1. hcp Ru (33-68)[1-100] symmetric tilt boundary: PBEsol + Landauer transport (remark: the same calculation in r2SCAN missed its lab check) resistance–area product (RA) 0.655 fΩ m², mean reflection coefficient for electrons 53.0 %, Landauer conductance per unit area 0.8088 ×10¹⁵ S/m²
2. the reaction Mo((CH3)3CN)2(N(CH3)2)2* → Mo((CH3)3CN)2(CH3NCH2)(N(CH3)2)* + H* on Mo(110) precovered with 4.6 H per nm², 1.75 nm² cell: optB88-vdW//rev-vdW-DF2 (remark: the same calculation in rev-vdW-DF2 missed its lab check on clean surfaces' barriers) activation energy from the adsorbed reactant 0.45 eV, ETS relative to the gas-phase reactant -4.17 eV, ΔΔE_TS (covered − clean, each vs. gas phase) 0.03 eV
3. 1,2,4-triazole adsorbed on α-cristobalite SiO2(101) with 2.4 OSiMe3 and 2.4 OH per nm², coverage 0.61 per nm², intact: r²SCAN+rVV10 (remark: distant slab atoms move, so it may depend on the cell's size; one of several forms of this termination) net Bader charge of the adsorbate 0.03 e, VL shift upon adsorption 0.15 eV
4. wz-GaN:Mg,Hf with 4.17% Mg and 4.17% Hf as percentages of all cation sites, zero external stress, single Ga44Mg2Hf2N48 SQS cell, concerted ferroelectric switching via layered hexagonal geometry: r²SCAN+rVV10 mean anion displacement relative to the cations 1.266 angstrom, path-averaged effective charge of an anion -2.98 e
5. dissociation of an isolated In(allyl) molecule into atomic indium and an allyl radical: PBE0-D3(BJ)//ωB97X-D3(BJ) (remark: not checked against measurements; a structure keeps a stray imaginary mode) energy required to break the bond at T = 0 K 1.85 eV
6. interstitial H in amorphous Ga-Zn-O with an Ga/Zn atomic ratio of 1/2, averaged over samples, EF at the CBM, relative to ½H2: DD-PBE0 (remark: a learned potential made the glass; not checked against measurements) formation energy at the most stable site in charge state +1 -0.26 eV, lowest formation energy over sites at charge -1, considering only hydride configurations at -1 -0.41 eV
7. zinc-blende Ge0.5Si0.5, hafnium dopant on a silicon site (Hf_Si), ordered cell, neutral defect density 1e20 cm⁻³: r²SCAN + T-matrix and Boltzmann transport (remark: this method missed its lab check; the real, disordered material conducts heat much less well) κ_lat at 300 K with the defects modeled as pure mass disorder 43.5 W m⁻¹ K⁻¹, lattice thermal conductivity at 300 K with defect scattering from force-constant changes only 40.7 W m⁻¹ K⁻¹
8. the gas-phase reaction Ti(SH)4 → Ti(SH)3 + SH: a collision-limit estimate on PBE0-D3(BJ) (remark: not checked against measurements) maximum possible log10 k∞ at 200 °C, k∞ in s⁻¹ -13.5, maximum possible log10 k∞ at 300 °C, k∞ in s⁻¹ -7.9, maximum possible log10 k∞ at 400 °C, k∞ in s⁻¹ -3.9
9. bare α-Al2O3(0001), surface O atom (bonded to 5 Al; 2.1 Å below the adsorbate-free surface's top heavy atom; one of 3 alike) beside reacted SiMeCl3 (split into CH3Cl2Si (on Al and O) and Cl (on Al)), coverage 0.73 per nm²: PBEsol ΔSCF on r²SCAN+rVV10 geometries (remark: its lab check passed, but had no case like this; other products may be lower) O 1s core ionization energy (relative to the vacuum level of the surface with no adsorbate, calibrated using one experimental peak) 536.05 eV, O 1s binding energy shift relative to the substrate peak 0.59 eV
10. gas-phase reaction BCl3(NH3) → BCl3 + NH3: a collision-limit estimate on CCSD(T)//PBE0-D3(BJ) (remark: not checked against measurements) maximum possible log10 k∞ at 200 °C, k∞ in s⁻¹ 6.9, maximum possible log10 k∞ at 300 °C, k∞ in s⁻¹ 8.8, maximum possible log10 k∞ at 400 °C, k∞ in s⁻¹ 10.1
11. ZrRu2 (P63/mmc), at the r2SCAN equilibrium geometry: DFT (PBEsol) ballistic-limit conductance per cross-sectional area, current crossing the (0001) plane 0.567 ×10¹⁵ S/m², ballistic-limit conductance per cross-sectional area, current crossing the (10-10) plane 0.457 ×10¹⁵ S/m², ballistic-limit conductance per cross-sectional area, current crossing the (11-20) plane 0.463 ×10¹⁵ S/m², ballistic-limit conductance per cross-sectional area, current crossing the (10-11) plane 0.508 ×10¹⁵ S/m²
12. N-decorated O vacancy near the interface of amorphous Al2O3 on amorphous InGaZnO4, a-Al2O3 side of interface 2, d = 5.1 Å: TASK (remark: one site in one model; includes a wider rearrangement of the stack; the same calculation in HSE06 missed its lab check) (+2/+1) charge transition level above the VBM of amorphous InGaZnO4 1.12 eV, (+2/0) charge transition level above the VBM of amorphous InGaZnO4 1.09 eV, (+1/0) charge transition level above the VBM of amorphous InGaZnO4 1.06 eV